DFT results

With HSE, we obtain for ZnBe2N2 (space group R-3m, no. 166) a magnetic moment of 0.00 μB/atom.
With r2SCAN+rVV10, we obtain for PdBrCl (space group P2_1, no. 4) a density of 5.21 g/cm³, an energy above competing phases of 7 meV/atom and a cohesive energy of 2.96 eV/atom.
Calculations on Zr2SnN (space group P63/mmc) with r²SCAN yield a calculated band gap of 0.00 eV.
Calculations on Li4CoO5 (space group P3, no. 143) with a learned potential, on a structure that the potential relaxed and DFT didn't yield a volume by a learned potential, on a structure that it relaxed and DFT didn't of 8.49 Å³ per atom, a formation energy by a learned potential, on a structure that it relaxed and DFT didn't of -1.628 eV per atom and an energy above rivals by a learned potential, on a structure that it relaxed and DFT didn't of 76 meV per atom.
With r²SCAN, we obtain for orthorhombic MnCoGe a volume of 13.0 Å³/atom.
With r²SCAN, we obtain for TbHoAl4 (space group F-43m, no. 216) a density of 5.98 g/cm³, an energy above competing phases of 1 meV/atom and a states at Fermi level of 0.68 per eV per atom.
Calculations on CsNaSn2 (space group P2_1/c, no. 14) with r²SCAN yield a density of 4.13 g/cm³, an energy above competing phases of -5 meV/atom and a cohesive energy of 2.43 eV/atom.
With r²SCAN, we obtain for Ba2CaF6 (space group P-62m, no. 189) a magnetic moment of 0.00 μB/atom.